{"compound": "Cu(cyclo[CCH2CH2CHCHCH2CH2CH]) adsorbed on Al/Cu-terminated θ-CuAl2(101)", "method": "rev-vdW-DF2", "shortest bond from adsorbate Cu to surface Al [Å]": 2.52, "shortest bond from adsorbate Cu to surface Cu [Å]": 2.57, "shortest bond from adsorbate C to surface Al [Å]": 2.02, "longest Cu-C bond length within the adsorbate [Å]": 2.29, "longest C-C bond length within the adsorbate [Å]": 1.55}